First-principles data

orthorhombic Ta2NbRu3 (space group Pmma, #51), (2 1 1) facet by r2SCAN => surface energy σ 2.37 J/m²
tetragonal KBa2V4Si2N11 (space group P4bm, #100), (1 1 1) facet by r2SCAN (remark: may be polar) => surface energy σ 1.37 J/m²
hexagonal Sr3Mg6Sn2Si3 (space group P63/m, #176), (11-22) facet by r2SCAN (remark: perhaps lowered by a distortion) => surface energy σ 0.75 J/m²
Si2O3(CN2) (space group R32), (10-11) surface by r2SCAN+rVV10 => surface energy σ 0.59 J/m²